v2-sregTM gives the monoclinic iridium platinum germanide IrPtGe₂(010) surface (P2₁/m) (3.7 Å film) a density of electronic states g(E) within roughly 0.2 eV on either side of the Fermi level of 0.626 states/eV per atom.